Computed values

crystal, symmetry, theory, remark, ΔEf [eV atom⁻¹]
Au4PdSc, "C2/m, monoclinic", HSE, doubtful: it includes the strain energy of another functional's geometry, -0.5